First-principles data

## θ-Al2O3 in C2/m, F on O's site next to Ga on Al's site, charge 0, spin 1/2, on the Al site with 4 O at a mean 1.77 Å and the O site with 3 Al at a mean 1.83 Å, about Cs symmetry, nucleus: O with 2 Al at 1.74 to 1.82 Å and 1 Ga at 1.87 Å, 1.87 Å from the atom with the most spin, mean of 2 alike
HSE06 hybrid DFT results
remark: this charge is never the stable one
l = 1 component of the spin population in the atom's PAW sphere: 0.051 electrons

## ordered Hf₀.₅Zr₀.₅O₂ in Pc, complex formed by a La-on-Zr substitution and a Sr-on-Hf substitution, polar orthorhombic phase, Hf and Zr in alternate (001) planes, charge 0, spin 1/2, about C1 symmetry, nucleus: O with 2 Zr at 2.14 to 2.20 Å, 1 Hf at 2.23 Å and 1 O at 2.26 Å, with the most spin
HSE06 hybrid DFT results
remark: the defect's images may have set the spin's place
l = 1 component of the spin population in the atom's PAW sphere: 0.448 electrons

## wurtzite AlN in P63mc, Be on Al's site next to Mg on Al's site, charge 0, spin 1, about C1 symmetry, nucleus: N with 1 Be at 1.70 Å, 2 Al at 1.92 to 1.95 Å and 1 Mg at 2.21 Å, 3.22 Å from the atom with the most spin
HSE06 hybrid DFT results
l = 1 component of the spin population in the atom's PAW sphere: 0.484 electrons

## monoclinic ZrO₂, Ru-on-Zr substitution, charge -1, spin 1/2, about C1 symmetry, nucleus: O with 3 Zr at 2.13 to 2.28 Å and 1 Ru at 2.23 Å, 2.23 Å from the atom with the most spin
HSE06 hybrid DFT results
l = 1 component of the spin population in the atom's PAW sphere: 0.003 electrons

## C-type Y₂O₃, complex formed by a Ca-on-Y substitution and a Hf-on-Y substitution, charge -1, spin 1/2, on the Y site with 6 O at a mean 2.28 Å and the Y site with 6 O at a mean 2.28 Å, about C1 symmetry, nucleus: O with 4 Y at 2.22 to 2.28 Å, 4.15 Å from the atom with the most spin
HSE06 hybrid DFT results
l = 1 component of the spin population in the atom's PAW sphere: 0.013 electrons

## β-Si₃N₄, Rh-on-Si substitution, charge -1, spin 1, about C1 symmetry, nucleus: N with 2 Si at 1.67 to 1.68 Å and 1 Rh at 1.91 Å, 1.91 Å from the atom with the most spin
HSE06 hybrid DFT results
l = 1 component of the spin population in the atom's PAW sphere: 0.108 electrons

## hexagonal GeO₂, complex formed by an Al-on-Ge substitution and a N-on-O substitution, charge +1, spin 1/2, about C1 symmetry, nucleus: N with 1 O at 1.33 Å, 1 Ge at 1.92 Å and 1 Al at 1.94 Å, part of the defect and with the most spin
HSE06 hybrid DFT results
l = 1 component of the spin population in the atom's PAW sphere: 0.443 electrons

## cubic MgO in Fm3̄m, complex formed by a F-on-O substitution and a Mg vacancy, charge +2, spin 3/2, about C2v symmetry, nucleus: O with 5 Mg at 2.13 to 2.25 Å, 2.96 Å from the atom with the most spin
HSE06 hybrid DFT results
remark: HSE06, which gave the structure, may spread the hole too far
l = 1 component of the spin population in the atom's PAW sphere: 0.607 electrons

## tetragonal SrTiO3 in I4/mcm, Na on Sr's site next to Na on Sr's site, charge -1, spin 1/2, about C1 symmetry, nucleus: O with 2 Ti at 2.07 Å and 2 Sr at 2.75 to 2.79 Å, with the most spin
HSE06 hybrid DFT results
remark: this charge is never the stable one; some of the distortion may be the host's own
l = 1 component of the spin population in the atom's PAW sphere: 0.612 electrons

## wurtzite GaN, complex formed by a Fe-on-Ga substitution and a Zn-on-Ga substitution, charge 0, spin 2, about C1 symmetry, nucleus: N with 1 Fe at 1.95 Å and 3 Ga at 1.95 to 1.97 Å, 1.95 Å from the atom with the most spin
HSE06 hybrid DFT results
l = 1 component of the spin population in the atom's PAW sphere: 0.097 electrons

## monoclinic HfO2 in P21/c, Lu on Hf's site next to Lu on Hf's site, charge -1, spin 1/2, about C1 symmetry, nucleus: O with 2 Hf at 2.00 to 2.09 Å and 1 Lu at 2.16 Å, 2.81 Å from the atom with the most spin
HSE06 hybrid DFT results
remark: this charge is never the stable one
l = 1 component of the spin population in the atom's PAW sphere: 0.024 electrons

## c-BN, Zn-on-B substitution, charge +1, spin 1, about C3v symmetry, nucleus: N with 4 B at 1.55 to 1.57 Å, 2.38 Å from the atom with the most spin, mean of 3 alike
HSE06 hybrid DFT results
l = 1 component of the spin population in the atom's PAW sphere: 0.032 electrons

## hafnon (HfSiO₄), Zn-on-Hf substitution, charge -1, spin 1/2, about Cs symmetry, nucleus: O with 1 Si at 1.67 Å and 1 Hf at 2.16 Å, with the most spin
HSE06 hybrid DFT results
remark: this charge is never the stable one
l = 1 component of the spin population in the atom's PAW sphere: 0.610 electrons

## alpha-quartz SiO₂ in P3₂21, complex formed by a Ga-on-Si substitution and a Zr-on-Si substitution, charge 0, spin 1/2, about C1 symmetry, nucleus: O with 1 Si at 1.61 Å and 1 Ga at 1.80 Å, 2.46 Å from the atom with the most spin
HSE06 hybrid DFT results
remark: HSE06, which gave the structure, may spread the hole too far
l = 1 component of the spin population in the atom's PAW sphere: 0.146 electrons

## hexagonal La₂O₃, complex formed by a Si-on-La substitution and an O interstitial, charge 0, spin 1/2, about C1 symmetry, nucleus: O with 1 Si at 1.65 Å and 3 La at 2.59 to 3.15 Å, part of the defect, 2.2 Å from the atom with the most spin
HSE06 hybrid DFT results
remark: this charge is never the stable one
l = 1 component of the spin population in the atom's PAW sphere: 0.347 electrons

## β-Ga₂O₃, complex formed by a Mg-on-Ga substitution and a Mg-on-Ga substitution, charge 0, spin 1, on the Ga site with 4 O at a mean 1.84 Å and the Ga site with 6 O at a mean 2.00 Å, about C1 symmetry, nucleus: O with 3 Ga at 1.86 to 2.00 Å, 2.48 Å from the atom with the most spin
HSE06 hybrid DFT results
l = 1 component of the spin population in the atom's PAW sphere: 0.134 electrons

## monoclinic InGaZnO₄ in P2/m, complex formed by a Hf-on-In substitution and a Zn-on-Ga antisite, Ga and Zn ordered in rows, charge +1, spin 1/2, on the In site with 6 O at a mean 2.19 Å, about Cs symmetry, nucleus: O with 1 Ga at 1.94 Å and 2 Zn at 2.05 Å, with the most spin
HSE06 hybrid DFT results
l = 1 component of the spin population in the atom's PAW sphere: 0.671 electrons

## c-In₂O₃, complex formed by a Mg-on-In substitution and a Sn-on-In substitution, charge +1, spin 1/2, on the In site with 6 O at a mean 2.18 Å and the In site with 6 O at a mean 2.19 Å, about C1 symmetry, nucleus: O with 1 Mg at 2.09 Å and 2 In at 2.29 Å, with the most spin
HSE06 hybrid DFT results
l = 1 component of the spin population in the atom's PAW sphere: 0.620 electrons